DFT results

Crystal, Space group, Case, Theory, Strain perpendicular to the (0001) plane [%]
MgSn₄Se₅, R3̄m, ε_biax = -1% in the (0001) plane, r2SCAN, 0.988
TiS2, P63mc, +2.4% biaxial strain in the (0001) plane, r2SCAN+D3(BJ), -1.171
ordered Cd₀.₂Hg₀.₄Zn₀.₄Se, R3m, ε_biax = +3.6% in the (0001) plane, r2SCAN, -2.732
ordered PbGeS₀.₅Te₁.₅, R3m, ε_biax = +2.4% in the (0001) plane, HSE06, -2.570